Calculated properties

compound; system; method; remark; result
underdense amorphous InGaZnO4 of density 4.75 g/cm³; "In atom (bonded to 5 O and 1 H; to 6 O without the defect; 2.34 Å from the defect) at an O vacancy holding one H (charge +1; as H on metal; the missing O was bonded to 1 In, 2 Ga and 1 Zn; nearest metals Ga at 1.9 Å, Ga at 2.2 Å, In at 2.3 Å, Zn at 2.5 Å and Ga at 3.0 Å)"; DFT-r2SCAN; "such values missed their lab check, which had only other elements; a learned potential made the glass; the sign means little, as η is near 1"; "¹¹⁵In nuclear quadrupole coupling constant (C_Q) 201 MHz; electric field gradient asymmetry parameter 0.95"
a-In–Ga–Zn–O with cation ratio In:Ga:Zn = 1:2:1; "In atom (bonded to 6 O; 3.65 Å from the defect) at an O vacancy holding one H (charge -1; as H on metal; the missing O was bonded to 1 In and 2 Ga; nearest metals In at 1.6 Å, Ga at 1.7 Å, Ga at 2.0 Å, Zn at 3.4 Å and In at 3.8 Å)"; DFT-r2SCAN; "such values missed their lab check, which had only other elements; a learned potential made the glass; metals trap two of the electrons, and in HSE06 such forms are almost never as stable as charge +1"; "¹¹⁵In nuclear quadrupole coupling constant (C_Q) 200 MHz; electric field gradient asymmetry parameter 0.37"
a-In–Ga–Zn–O with cation ratio In:Ga:Zn = 10:1:1; "In atom (bonded to 5 O and 1 H; to 5 O without the defect; 2.17 Å from the defect) at an O vacancy holding one H (charge +1; as H on metal; the missing O was bonded to 4 In; nearest metals In at 2.2 Å, In at 2.2 Å, In at 2.3 Å, In at 2.3 Å and In at 3.4 Å)"; LAK on r2SCAN geometries; "such values missed their lab check, which had only other elements; a learned potential made the glass"; ¹¹⁵In nuclear quadrupole coupling constant (C_Q) 234 MHz
a-In–Ga–Zn–O with cation ratio In:Ga:Zn = 3:1:2; In atom (bonded to 6 O at 2.06 to 2.63 Å), defect-free, quenched sample 6; r2SCAN with semicore states; "such values missed their lab check, which had only other elements; a learned potential made the glass"; ¹¹⁵In nuclear quadrupole coupling constant (C_Q) 295 MHz
a-In–Ga–Zn–O with cation ratio In:Ga:Zn = 4:1:1; "In atom (bonded to 5 O; 2.60 Å from the defect) at interstitial H (charge +1; as a hydroxyl; nearest metals In at 2.6 Å, In at 2.6 Å, In at 2.7 Å, In at 3.2 Å and In at 3.5 Å)"; LAK on r2SCAN geometries; "such values missed their lab check, which had only other elements; a learned potential made the glass; the structure isn't a minimum in HSE06"; ¹¹⁵In nuclear quadrupole coupling constant (C_Q) -251 MHz
a-In-Ga-O (cation ratio In:Ga = 2:1); "In atom (bonded to 4 O; to 5 O without the defect; 3.42 Å from the defect) at interstitial H (charge +1; as a hydroxyl; nearest metals Ga at 2.3 Å, Ga at 2.5 Å, In at 2.7 Å, In at 3.1 Å and In at 3.3 Å)"; DFT-r2SCAN; "such values missed their lab check, which had only other elements; a learned potential made the glass; includes a lasting rearrangement of the glass"; "¹¹⁵In nuclear quadrupole coupling constant (C_Q) 295 MHz; electric field gradient asymmetry parameter 0.81"
a-In-Ga-O (cation ratio In:Ga = 1:1); In atom (bonded to 6 O at 2.16 to 2.33 Å), defect-free, quenched sample 2; HSE06 on r2SCAN geometries; "such values missed their lab check, which had only other elements; a learned potential made the glass"; ¹¹⁵In nuclear quadrupole coupling constant (C_Q) 47 MHz
amorphous In-Zn oxide (In:Zn = 1:1); "In atom (bonded to 5 O; 3.59 Å from the defect) at interstitial H (charge +1; as a hydroxyl; nearest metals In at 2.5 Å, In at 2.6 Å, In at 2.9 Å, In at 3.2 Å and Zn at 3.2 Å)"; HSE06 on r2SCAN geometries; "such values missed their lab check, which had only other elements; a learned potential made the glass; includes a lasting rearrangement of the glass"; ¹¹⁵In nuclear quadrupole coupling constant (C_Q) -218 MHz
amorphous In-Ga oxide (In:Ga = 1:2); In atom (bonded to 5 O at 2.03 to 2.29 Å), defect-free, quenched sample 1; LAK on r2SCAN geometries; "such values missed their lab check, which had only other elements; a learned potential made the glass"; ¹¹⁵In nuclear quadrupole coupling constant (C_Q) 352 MHz
a-In–Ga–Zn–O with cation ratio In:Ga:Zn = 2:1:1; In atom (bonded to 6 O at 2.09 to 2.29 Å), defect-free, quenched sample 3; DFT-r2SCAN; "such values missed their lab check, which had only other elements; a learned potential made the glass"; "¹¹⁵In nuclear quadrupole coupling constant (C_Q) -93 MHz; electric field gradient asymmetry parameter 0.58"
a-In–Ga–Zn–O with cation ratio In:Ga:Zn = 1:1:2; "In atom (bonded to 6 O; 3.74 Å from the defect) at an O vacancy (charge +2; the missing O was bonded to 1 In, 1 Ga and 2 Zn; nearest metals Zn at 2.4 Å, Zn at 2.4 Å, Ga at 2.6 Å, Zn at 3.3 Å and Ga at 3.4 Å)"; LAK on r2SCAN geometries; "such values missed their lab check, which had only other elements; a learned potential made the glass; includes a lasting rearrangement of the glass"; ¹¹⁵In nuclear quadrupole coupling constant (C_Q) 239 MHz
amorphous-phase In2O3; In atom (bonded to 5 O at 2.09 to 2.16 Å), defect-free, quenched sample 1; HSE06 on r2SCAN geometries; "such values missed their lab check, which had only other elements; a learned potential made the glass"; ¹¹⁵In nuclear quadrupole coupling constant (C_Q) 206 MHz
amorphous In-Ga-Zn oxide (In:Ga:Zn = 5:1:3); "In atom (bonded to 5 O; 3.94 Å from the defect) at an O vacancy holding one H (charge -1; as H on metal; the missing O was bonded to 3 In and 1 Zn; nearest metals In at 1.7 Å, Zn at 2.1 Å, In at 2.5 Å, In at 2.6 Å and In at 3.4 Å)"; LAK on r2SCAN geometries; "such values missed their lab check, which had only other elements; a learned potential made the glass; it may ionize in a larger cell; metals trap two of the electrons, and in HSE06 such forms are almost never as stable as charge +1"; ¹¹⁵In nuclear quadrupole coupling constant (C_Q) -120 MHz
a-In–Ga–Zn–O with cation ratio In:Ga:Zn = 3:1:1; "In atom (bonded to 5 O; to 6 O without the defect; 2.39 Å from the defect) at an O vacancy (charge 0; the missing O was bonded to 3 In and 1 Ga; nearest metals Ga at 1.6 Å, In at 1.8 Å, In at 2.4 Å, In at 2.7 Å and In at 3.4 Å)"; LAK on r2SCAN geometries; "such values missed their lab check, which had only other elements; a learned potential made the glass"; ¹¹⁵In nuclear quadrupole coupling constant (C_Q) -129 MHz
a-In-Zn-O (cation ratio In:Zn = 1:5); "In atom (bonded to 6 O; 3.49 Å from the defect) at an O vacancy holding one H (charge -1; as H on metal; the missing O was bonded to 4 Zn; nearest metals Zn at 1.8 Å, Zn at 1.9 Å, Zn at 2.4 Å, Zn at 2.6 Å and Zn at 3.2 Å)"; LAK on r2SCAN geometries; "such values missed their lab check, which had only other elements; a learned potential made the glass; it may ionize in a larger cell; metals trap two of the electrons, and in HSE06 such forms are almost never as stable as charge +1"; ¹¹⁵In nuclear quadrupole coupling constant (C_Q) -227 MHz
a-In–Ga–Zn–O with cation ratio In:Ga:Zn = 4:2:3; "In atom (bonded to 5 O; to 6 O without the defect; 3.91 Å from the defect) at an O vacancy (charge 0; the missing O was bonded to 1 In, 1 Ga and 1 Zn; nearest metals In at 1.4 Å, Zn at 1.9 Å, Zn at 2.7 Å, Ga at 3.1 Å and In at 3.4 Å)"; HSE06 on r2SCAN geometries; "such values missed their lab check, which had only other elements; a learned potential made the glass"; ¹¹⁵In nuclear quadrupole coupling constant (C_Q) -249 MHz